DFT results

free-standing (010) slab of polar orthorhombic (Pca21) HfO2 with 6 cation layers, bulk P ∥ c, 1×2 cell, adsorbate-free by r²SCAN+rVV10 (remark: not checked against measurements) => normalised mid-film polar displacement δ/δ_bulk along the bulk displacement direction 108 %, magnitude of the cation off-centring relative to the anions, parallel to the surface, at the centre of the film 0.311 Å, out-of-plane cation–anion polar displacement magnitude δ_⊥ at the film center 0.000 Å
dissociative electron ionisation of an isolated Lu(OH)2 molecule into Lu(OH)⁺, neutral OH and 2 outgoing electrons by B2GP-PLYP-D3(BJ)//ωB97X-D3(BJ) (remark: not checked against measurements) => thermochemical threshold at 0 K 11.06 eV
Ru(0001) fully covered with fcc-site H, C atom (in C6H19N2Si, which has no bond to the surface; bonded to 3 H and N; C-N 1.49 Å; one of 3 alike) of reacted SiMe2(NMe2)2 (turned into C6H19N2Si (with H from the slab, with no bond to the surface)), θ = 0.99 nm⁻² by PBEsol ΔSCF on r²SCAN+rVV10 geometries (remark: not checked against measurements; other products may be lower; the hole is probably overscreened in this small cell; a charge-transfer final state, so the main line may lie higher) => C 1s core-level shift (CLS) referenced to C with 3 H and one N as neighbors in the free SiMe2(NMe2)2 molecule, with the adsorbate-free substrate's work function added 1.10 eV
O vacancy–H complex near the amorphous Al2O3/bixbyite In2O3(001) interface, in the amorphous Al2O3, 0.1 Å away from interface 1 by HISS (remark: one site in one model; a metastable level in HSE06; the passivant doesn't stay bonded at the defect; the same calculation in HSE06 missed its lab check) => ε(+3/+2) relative to the valence band maximum of bixbyite In2O3 3.15 eV, ε(+2/+1) relative to the valence band maximum of bixbyite In2O3 2.87 eV
SOCl2 adsorbed on bare Rh(111), coverage 1.01 per nm², intact by r²SCAN+rVV10 (remark: at best metastable, as a reacted form is lower in r2SCAN+rVV10) => surface distortion energy 0.12 eV, adsorbate strain energy (distortion/interaction analysis) 0.20 eV, E_int between the deformed adsorbate and surface -1.91 eV, nonlocal vdW term of the adsorption energy -0.46 eV, adsorption-induced change in zero-point energy 0.00 eV, highest adsorbate harmonic frequency 1009 cm⁻¹
YCu2Si2 (I4/mmm), cell and coordinates from the r²SCAN meta-GGA by r²SCAN + SOC + Boltzmann transport with a constant mean free path (remark: the same calculation in r2SCAN missed its lab check) => ordinary R_H (B ∥ a, B → 0, 295 K) 3.73 ×10⁻¹⁰ m³/C, low-field ordinary R_H (295 K, H ∥ c) 2.44 ×10⁻¹⁰ m³/C, ordinary Hall effect (OHE) coefficient averaged over orientations at 295 K (weak field, negative for electrons) 3.30 ×10⁻¹⁰ m³/C
TiN(001)/monoclinic HfO2(010)/TiN(001) capacitor, O atom (bonded to 4 Hf at 2.13 to 2.46 Å and 1 Ti at 2.30 Å; 2.2 Å into the monoclinic HfO2(010) from the electrode's outer plane) in a stack by DFT (r2SCAN) (remark: one small model of the interface; the stack has a lower, rebuilt form) => Bader partial charge q of oxygen (ground state) -1.45 e, electron gain on the core-hole atom in bands within about 1 eV of the Fermi level 0.00
trisilylamine adsorbed on bare Ge(100), with buckled dimers (p(2×2)), coverage 0.78 per nm², reacted: split into Si3NH8 (on Ge) and H (on Ge), 1 Si-H bond opened by HSE06-D3//r²SCAN+rVV10 (remark: the same calculation in r2SCAN+rVV10 missed its lab check; other products may be lower) => reactive adsorption energy relative to the gas-phase molecule (negative = exothermic) -2.25 eV
a-InGaZnO (In:Ga:Zn = 3:1:2), In atom (bonded to 5 O; 3.55 Å from the defect) at an O vacancy holding one H (charge +1; as H on metal; the missing O was bonded to 2 In and 2 Zn; nearest metals Zn at 1.9 Å, In at 2.1 Å, In at 2.9 Å, Zn at 3.1 Å and Ga at 3.1 Å) by LAK on r²SCAN geometries (remark: such values missed their lab check, which had only other elements; a learned potential made the glass) => C_Q(¹¹⁵In) 177 MHz
single Cu adatom on a (1×1) Cu monolayer on Ta(110) by transition-state theory on PBEsol (remark: not checked against measurements; the adatom is metastable, as it's lower once it enters or rearranges the surface; the adatom is partly embedded, or the surface buckles under it; the added element's arrangement is assumed; the prefactor is assumed, and may be tenfold off; only a scale, as the barrier is under 3 kT) => rate constant k_hop(250 °C) per path, easiest direction 9.7e+11 s⁻¹, rate constant k_hop(400 °C) per path, easiest direction 2.1e+12 s⁻¹
SiH2Cl⁻ formation from gaseous Si2H5Cl by electron-induced dipolar dissociation with loss of SiH3⁺, parent molecule: chlorodisilane by ωB97M-V//ωB97X-D3(BJ) (remark: not checked against measurements) => thermochemical threshold at 0 K 9.33 eV
amorphous InGaZnO4 of low density (5.24 g/cm³), O atom (bonded to 1 In, 1 Ga and 1 Zn; 3.26 Å from the defect) at interstitial H (charge +1; as a hydroxyl; nearest metals Zn at 2.6 Å, Zn at 2.6 Å, In at 2.8 Å, In at 2.9 Å and Ga at 3.2 Å) by LAK on r²SCAN geometries (remark: such values missed their lab check; a learned potential made the glass) => ¹⁷O QCC (C_Q) -4.94 MHz
Cl-passivated Si(001)-(2×1) with one Ge atom immediately below the reaction site, reaction SiCl2(g) + Cl* → SiCl3* (insertion in a surface bond) at a surface Si atom, 2.36 nm² simulation cell by RPBE//r²SCAN+rVV10 (remark: not checked against measurements) => E_a (relative to the adsorbed state) 0.84 eV, transition-state energy relative to the separated reactants 0.98 eV, reverse barrier 1.29 eV, effective energy barrier (largest climb from any state to any later state on the path) 0.98 eV
LaAlO3 (amorphous), reaction La-O + H2O → La-OH + H-O of one molecule with one La-O bond, attack at La in 8-fold O coordination, breaking a typical 2.5 Å bond to O, which has 1 Al and 3 La nearest neighbors and bond angles of 92°, 98° and 104° with that bond by transition-state theory on r²SCAN+rVV10 (remark: not checked against measurements; a learned potential made the glass; other bonds change too; may be several orders of magnitude too high; the search is unsure in glasses with a metal; rough, as the saddle's unstable mode wasn't resolved; the attacked bond doesn't fully break; a higher saddle may lie on the way; no tunnelling or back reaction) => log₁₀ k_eff (effective rate per bond in s⁻¹, equilibrium with 1 bar gas, 25 °C) -2.3
amorphous SiO2 surface with Si-CH3 species at an areal density of 4.1 nm⁻², C atom (in a molecule with no bond to the surface; bonded to 3 H and C; one of 4 alike) of intact adsorbed Zr(NEtMe)4, θ = 0.69 nm⁻² by r²SCAN ΔSCF on r²SCAN+rVV10 geometries (remark: not checked against measurements; one small patch, and a learned potential made the glass) => core-level C 1s binding-energy shift (relative to C bonded to 3 H and C in gaseous Zr(NEtMe)4) -0.83 eV, initial-state part of the C 1s shift (relative to C bonded to 3 H and C in gaseous Zr(NEtMe)4) -0.21 eV, final-state (screening) part of the C 1s shift (relative to C bonded to 3 H and C in gaseous Zr(NEtMe)4) -0.62 eV
vapor-phase ligand metathesis of SiCl4 with SiH2I2 giving SiCl3I and SiH2ClI by CCSD(T)//ωB97X-D3(BJ) (remark: not checked against measurements; its basis overbinds saddles with such heavy atoms, so the barrier is probably too low) => ΔH‡(298 K) relative to separated reactants on the singlet surface 188.1 kJ/mol
bare Pnma-NiSi(010) (shortest cell edge along b), Cl atom (in AlCl2; bonded to Al) of reacted AlMeCl2 (split into AlCl2 (on Ni and Si) and CH3 (on Si)), θ = 0.89 nm⁻² by RPBE ΔSCF on r²SCAN+rVV10 geometries (remark: not checked against measurements; the thin slab distorts; the surface is metastable, as it has a lower form; other products may be lower) => core-level Cl 2p3/2 binding-energy shift (relative to Cl bonded to Al in gaseous AlMeCl2, after adding the adsorbate-free surface's work function) -2.82 eV
H-covered Si(001)-2×1, reaction H* + H* → H2(g) (recombinative desorption) at the two atoms of one dimer (Si-H and Si-H), 2.36 nm² cell by HSE06-D3(BJ)//r²SCAN+rVV10 with a CCSD(T) cluster correction (remark: r2SCAN+rVV10 missed its lab check on barriers) => activation energy 2.88 eV, reverse activation barrier measured from the adsorbed final state 0.73 eV
Mo(CO)6 on O-precovered Mo(110) (4.6 O/nm²), periodic surface cell of 1.75 square nanometres by RPBE//rev-vdW-DF2 (remark: the same calculation in rev-vdW-DF2 missed its lab check on clean surfaces) => E_ad (negative = bound) -1.65 eV, ΔΔE_ads vs. clean surface (positive = weaker binding) 0.40 eV
an isolated pair of neutral Sr and La atoms, lowest electronic state found, relative to the separate atoms by scalar-relativistic ωB97M-V (remark: not checked against measurements) => interaction energy at a separation of 2.4 Å 1.768 eV, interaction energy at a separation of 2.6 Å 0.971 eV, interaction energy at a separation of 2.8 Å 0.425 eV, interaction energy at a separation of 3 Å 0.145 eV
wurtzite AlN(0001) capacitor with short-circuited V(110) electrodes, single-domain film of 8 cation layers, sharp interfaces, bcc V electrodes strained to the film lattice by RPBE on r²SCAN+rVV10 geometries (remark: the same calculation in r2SCAN+rVV10 missed its lab check; includes any change in the interface's bonding) => ΔΦ_B for electrons (P away from electrode − P toward electrode) -1.02 eV
monoanion [AuBr4]⁻ in water solution, square-planar configuration, multiplicity 1 by ωB97M-V/SMD//B3LYP-D4 with no outer waters => WBI(Au–Br) 0.44
Nb lattice-matched in-plane to an Au(111) substrate by DFT (PBEsol) (remark: the same calculation in r2SCAN+rVV10 missed its lab check on wetting; the program warned about an electronic state) => binding energy per atom of the first monolayer relative to free atoms (positive = bound) 6.92 eV
fluorinated bixbyite In2O3(111), with 10.1 F per nm², band of the In-F stretch of F bonded to two In (4 modes per cell), slab model with a cell area of 1.8 nm² by r²SCAN+rVV10 (remark: such values missed their lab check in r2SCAN+rVV10; one of several forms of this termination; noisy force constants; less sure, as it couples to atoms that were held) => harmonic freq. (intensity-weighted avg.) 432 cm⁻¹